Compound, Symmetry, System, Method, Remark, Result
Lu₂Ti₄O₁₁, C2/c, "Al_Ti, 8f lattice site located at 0.03, 0.48, 0.4", r2SCAN with HSE06 band edges, further charges may be stable, 300 K emission peak width (FWHM) for capture of a CBM electron by the 0 charge state 0.72 eV
AgMg₂InSe₄, I4̄2m, Sn_In, r2SCAN+rVV10 with HSE06 band edges, further charges may be stable, number of unpaired electrons (q = +1) 0.00; number of unpaired electrons (q = 0) 1
BaMn₂P₂, I4/mmm, "(103) face, terminated by Mn over P", r2SCAN meta-GGA, -, isotropic part of the surface stress tensor (positive for tension) 0.6 N/m
cobalt metal, Fm3̄m, "(110) face, terminated by half a layer of Co over Co", r2SCAN meta-GGA, -, sphere-integrated magnetisation of the outermost cobalt atoms 2.04 μB
MgZn₇Se₈, F4̄3m, "Li_Zn, 4b lattice site, (x, y, z) = (0.5, 0.5, 0.5), growth limit where this defect forms most easily", r2SCAN with HSE06 band edges, -, defect formation energy of the +1 charge state for E_F at the valence band edge 1.23 eV; defect formation energy of the 0 charge state for E_F at the valence band edge 1.13 eV; defect formation energy of the -1 charge state for E_F at the valence band edge 1.26 eV
fibrous red elemental phosphorus, -, "O_P, Wyckoff position 2i (0.04, 0.1, 0.35), at the chemical potential limit that most favours the defect", r2SCAN+rVV10 with HSE06 band edges, -, defect formation energy of the +1 charge state for E_F at the valence band edge 1.54 eV; defect formation energy of the 0 charge state for E_F at the valence band edge 1.80 eV; defect formation energy of the -1 charge state for E_F at the valence band edge 3.30 eV
V5Ge3B, P63/mcm, "neutral B vacancy, B-rich", r2SCAN meta-GGA, -, defect formation energy without geometry optimisation 1.13 eV; ΔM_tot 0.2 μB
MgBi₂, P4/nmm, -, r2SCAN+rVV10, -, energy of exfoliation 177.5 meV Å⁻²; exfoliation energy E_exf 622 meV atom⁻¹; monolayer density of states at the Fermi level 0.47 per eV per atom; work function W of the 2D sheet 5.08 eV; monolayer thickness excluding van der Waals radii 10.12 Å